DFT results

With r²SCAN+SOC, we obtain for AlIn4PSb4 (#44) (remark: doubtful: the gap is so narrow that the bands may be crossed or inverted) a calculated VBM–CBM gap of 0.1 eV. With HSE06, we obtain for the (0 0 1) surface of CoGe2Hf3 (#62) (15.4 Å film) a calculated VBM–CBM gap of 0.0 eV.